- Rb5NaO2Te (#123): r2SCAN electron band mass 0.43 mₑ
- CdZn4STe4 (#44): PBEsol electron band mass 0.09 mₑ
- LaLuO3 (#187): WC electron band mass 0.51 mₑ
- CoC2N2SeS (#8): r2SCAN+rVV10 electron band mass 2.40 mₑ
- Rb2Li2SeTe (#99): MVS electron band mass 0.33 mₑ
- Ba7SrSi16 (Pm): r2SCAN electron band mass 0.43 mₑ
- MgY2SiO6 (#148): PBEsol electron band mass 1.41 mₑ
- BaCa2I6 (R-3m): rVV10 electron band mass 0.91 mₑ
- NaAgN2O6 (#148): PBEsol (remark: doubtful) electron band mass 2.06 mₑ
- Pb4SSe3 (#160): PBEsol electron band mass 0.36 mₑ
- SrSn4Se5 (#71): LAK electron band mass 0.17 mₑ
- Sr2AlVO6 (Fm-3m): N12 (remark: doubtful) electron band mass 1.28 mₑ
- EuY2O4I (#123): LDA+U+SOC electron band mass 0.90 mₑ
- LiCaCl3 (#161): HSE06 electron band mass 0.43 mₑ
- Na2SnBr4 (#65): r2SCAN electron band mass 0.57 mₑ
- Ba4N2FI (#166): r2SCAN+SOC electron band mass 0.63 mₑ
- Ag2InGaSSe3 (#1): r2SCAN electron band mass 0.10 mₑ
- ZnSnSeO6 (#149): v2-sregTM electron band mass 0.24 mₑ
- Sr2MgB2S6 (#12): r2SCAN+D3(BJ) electron band mass 0.82 mₑ
- PSe2S3F (#1): LDA (remark: doubtful: it relaxed to a cell whose proportions differ from the given one's by over 8%) electron band mass 0.95 mₑ
- PbAl4Sb4S (#160): r2SCAN+rVV10 electron band mass 0.49 mₑ
- NaMgBN2 (#119): LDA electron band mass 0.46 mₑ
- Ba2SH2 (#139): r2SCAN electron band mass 0.54 mₑ
- Na2CuPS4 (#121): HSEsol electron band mass 0.59 mₑ
- CaNa2S2 (#164): r2SCAN+rVV10 electron band mass 0.31 mₑ
- Sb4Te4I3Cl (#8): rVV10 electron band mass 0.19 mₑ
- Sr4Se3S (Pm-3m): OFR2 electron band mass 0.39 mₑ
- Be2Cd3Te5 (I-4m2): r2SCAN electron band mass 0.15 mₑ
- La2Cl3I3 (#174): LDA electron band mass 1.52 mₑ
- Pb3Mg2S3Se2 (#160): LDA (remark: doubtful: the gap is so narrow that the bands may be inverted) electron band mass 0.26 mₑ
- BaGaPO (#156): PBEsol electron band mass 0.30 mₑ
- Cs2KCu3As2 (#166): HSE06 (remark: doubtful) electron band mass 0.30 mₑ